DFT results

According to PBEsol on r2SCAN geometries, the sulfur recoil atom in MoS2 (2H phase, Mo coordination 3, 150 atoms, 0 K, r2SCAN+rVV10 a and c, Miller-Bravais recoil direction [-0.18 -0.82 1 0.12], 50° from the nearest bond, impact parameter 0.8 Å relative to the Mo atom 3.9 Å ahead, one trajectory, recoil energy 24.8 eV) (remark: not checked against measurements) has an E_stored (relaxed defect configuration) of 5.55 eV.
According to r²SCAN, the silicon recoil atom in Si2N2O (sinoite structure (c < b < a), 3 N and 1 O neighbours, 200-atom cell, 0 K, knock-on about 3° from [-100], 15° from a bonded-neighbour direction, line of flight 0.2 Å from the Si atom 3.1 Å ahead, one 27.1 eV recoil event) (remark: not checked against measurements) has an E_stored (relaxed defect configuration) of 8.58 eV.
According to r²SCAN, the antimony recoil atom in Sb2Te3 (tetradymite structure, primary knock-on with 6 Te bonds, 140 atoms at 0 K, r2SCAN+rVV10 cell, initial momentum along [-0.07 1 -0.93 -0.04], 44° from the nearest bonded neighbour, 2.0 Å impact parameter on the Sb atom 3.8 Å ahead, recoil energy 9.95 eV, single run) (remark: not checked against measurements) has an E_stored (relaxed defect configuration) of 2.70 eV.
According to RPBE on r2SCAN geometries, the oxygen recoil atom in InGaZnO4 (layered, Ga/Zn-ordered structure, axes b < a < c, bonded to 3 In and 1 Zn, 182-atom cell at 0 K, kicked about 3° off [001], 60° from pointing at a bonded neighbour, on a line that passes 1.7 Å from the Zn atom 4.1 Å ahead, one trajectory after a recoil of 14.3 eV) (remark: not checked against measurements) has an E_stored (relaxed defect configuration) of 6.00 eV.